Calculated properties

Task: estimate the PBEsol result for Ti2TaNbC3 in Cm.
Answer: ΔHf -0.8 eV atom⁻¹

Task: estimate the HSE06 result for LaNi in Cmcm (-2% biaxial strain in the (001) plane).
Answer: theoretical energy band gap 0.0 eV
When unstrained LaNi (Cmcm) is measured, the band gap is 0 eV (a metal, no gap).

Q: What does PET-OMat-S (machine-learned potential) give for Pb4HgS3Se2 in I4mm?
A: The elastic stiffness coefficient c44 is 12.32 GPa, the νH is 0.273, the isotropic aggregate VP is 2.845 km s⁻¹, the polycrystalline transverse sound velocity is 1.589 km s⁻¹ and the Debye temperature ΘD from the average sound velocity is 174.8 K.

Task: estimate the r2SCAN result for CoCu2In2PtZr2 in P-4m2, no. 115.
Answer: elastic stiffness coefficient c13 124.5 GPa, elastic stiffness coefficient c33 173.5 GPa, elastic stiffness coefficient c44 82.03 GPa, maximum local spin moment 1.689 μ_B, νH 0.337 and isotropic aggregate VP 4.587 km s⁻¹

Q: What does HSE06 give for AuNb8Ni3 in C2/m, no. 12?
A: The ΔHf is -0.1 eV atom⁻¹.

Task: estimate the SCAN+rVV10 result for Co3MnPd in Imm2, no. 44 (remark: doubtful: the result may owe much to the strain of another method's geometry).
Answer: total magnetic moment per atom 1.8 μB per atom

Task: estimate the PET-OMat-S (machine-learned potential) result for Ti2VIr2CoAl2 in I222.
Answer: polycrystalline transverse sound velocity 3.162 km s⁻¹ and Debye temperature ΘD from the average sound velocity 434.4 K

Task: estimate the PBEsol result for HfO6Sn2 in P-31m, no. 162.
Answer: elastic stiffness coefficient c33 234.6 GPa, elastic stiffness coefficient c44 135.4 GPa, νH 0.284, isotropic aggregate VP 6.539 km s⁻¹, polycrystalline transverse sound velocity 3.589 km s⁻¹ and Debye temperature ΘD from the average sound velocity 519.4 K

Q: What does PBEsol give for AlGa2SbSe3 in Cm, no. 8?
A: The mean atomic volume is 27 Å^3/atom.

Q: What does r2SCAN+rVV10 give for C7H8N4O in P21, no. 4 (remark: doubtful: it includes the strain energy of another functional's geometry)?
A: The ΔHf is -0.2 eV atom⁻¹.

Q: What does r2SCAN give for AgCu2PTe4 in I-42m?
A: The bulk modulus is 55 GPa.

Task: estimate the HSE06 result for GeMn8 in I4/mmm, no. 139 (under biaxial strain of +0.8% in the (001) plane).
Answer: theoretical energy band gap 0.0 eV

Q: What does HSE06 give for Au2Zr in Cmmm, no. 65?
A: The average DOS within approximately ±0.4 eV of the Fermi level is 0.471 states/eV per atom.

Task: estimate the HSE06 result for SnGeO2 in P4/nmm.
Answer: theoretical energy band gap 0.6 eV

Q: What does AM05 give for HfO8Ta2Ti in P2/m, no. 10?
A: The average DOS within approximately ±0.4 eV of the Fermi level is 0.418 states/eV per atom, the degree of spin polarisation around EF is 41.25 % and the maximum local spin moment is 0.820 μ_B.

Q: What does HISS give for CoNi3 in I4/mmm, no. 139?
A: The total magnetic moment per atom is 1.0 μB per atom.
As measured, Co0.25Ni0.75 (alloy, Fm-3m) has a saturation moment per atom of 0.89 μB.

Task: estimate the optPBE-vdW result for Ge2Y in C2/m, no. 12.
Answer: average DOS within approximately ±0.2 eV of the Fermi level 0.459 states/eV per atom and relative energy E_rel vs. the AlB2-type polymorph -39.01 meV per atom

Task: estimate the PBEsol result for Pb8S3Se4Te in P4/mmm, no. 123.
Answer: ΔHf -0.5 eV atom⁻¹

Task: estimate the PBEsol result for CuHfPd in I4mm, no. 107.
Answer: elastic stiffness coefficient c13 121.2 GPa, elastic stiffness coefficient c33 310.4 GPa, elastic stiffness coefficient c44 68.16 GPa, νH 0.336, isotropic aggregate VP 4.503 km s⁻¹ and polycrystalline transverse sound velocity 2.239 km s⁻¹

Task: estimate the WC result for AsGaInSb in Pmmn, no. 59 (remark: doubtful).
Answer: average DOS within approximately ±0.2 eV of the Fermi level 0.337 states/eV per atom

Q: What does WC give for CaCl6Sn in P312, no. 149?
A: The mean atomic volume is 26 Å^3/atom.

Task: estimate the r2SCAN result for Cd2Hg2MgS5 in R3m, no. 160.
Answer: CBM effective mass 0.11 m₀

Q: What does rev-vdW-DF2 give for AlSe2 in P-1 (on the lattice of AlS2)?
A: The arithmetic mean of the Voigt and Reuss shear moduli is 18.05 GPa, the Hill Young's modulus EH is 48.38 GPa and the νH is 0.340.

Task: estimate the HSE06 result for Al3Se2Te2 in C2/m, no. 12 (biaxially strained by +1.5% in the (100) plane, cell otherwise fixed).
Answer: average DOS within approximately ±0.2 eV of the Fermi level 0.213 states/eV per atom, E_strain 4.014 meV per atom and mean in-plane stress σ∥ (positive = tensile) 1.750 GPa